Computed values

GaAuHf in P-62m, No. 189; OFR2; E_f: -0.45 eV atom⁻¹
Mo6Ni5Nb in Immm, No. 71; r2SCAN+rVV10 (remark: doubtful: it includes the strain energy of another functional's geometry); E_f: 0.23 eV atom⁻¹
Mn4SiC2As in P-6m2, No. 187; DFT-r2SCAN (remark: not the ground state; doubtful); E_f: -0.10 eV atom⁻¹
Co3Hf3GeSi2 in P-6, No. 174; LAK (remark: doubtful: it includes the strain energy of another functional's geometry); E_f: -0.54 eV atom⁻¹
Cr5Re in Cmmm, No. 65; DFT-r2SCAN (remark: doubtful: a missing or small moment may come from starting with too little spin, or none); E_f: 0.23 eV atom⁻¹
La5As4Sb in Immm, No. 71; PET-OMat-S (machine-learned potential); E_f: -1.49 eV atom⁻¹
Na2AsGeH in P2_1/m, No. 11; r2SCAN+rVV10; E_f: -0.34 eV atom⁻¹
GaPdNb6 in P3, No. 143; DFT-PBEsol; E_f: -0.22 eV atom⁻¹
B2 WMo; RPA@PBEsol (remark: doubtful: it includes the strain energy of another functional's geometry); E_f: 0.00 eV atom⁻¹
SnSi7C2 in Imm2, No. 44; DFT-HSE06; E_f: 0.30 eV atom⁻¹
Ti2CoSe4 in C2/m, No. 12; DFT-r2SCAN (remark: doubtful); E_f: -1.10 eV atom⁻¹
Sn2Pb4Se5Te in P3m1, No. 156; PET-OMAD-S (machine-learned potential); E_f: -0.47 eV atom⁻¹
D0a TiCu3; DFT-HSE06; E_f: -0.03 eV atom⁻¹
Sc3Co4Cu in R-3m; DFT-r2SCAN; E_f: -0.06 eV atom⁻¹
SbSeO in I4/mmm; DFT-PBEsol; E_f: -0.70 eV atom⁻¹
Al3In2As3Sb2 in Imm2, No. 44; DFT-r2SCAN; E_f: -0.38 eV atom⁻¹